When Hf substituting for Mn in MnCo2Al4 (R-3m) (1 in 6) is calculated with DFT-r2SCAN, the substitutional energy is 0.73 eV.